Computed values

hydrogenated amorphous silicon nitride (SiN:H) with 20% H (modelled as Si44N62H26), one Ar atom, at one cell's lowest site, centred 2.73 Å from the nearest atom of the undisturbed glass, closest contact Ar to H 2.73 Å, at rest / r²SCAN+rVV10 (remark: the glass is a bond-switching model) / harmonic wavenumber of the guest with the glass held still (highest mode) 50 cm-1 / harmonic wavenumber of the guest with the glass held still (2nd highest mode) 30 cm-1 / harmonic wavenumber of the guest with the glass held still (3rd highest mode) 20 cm-1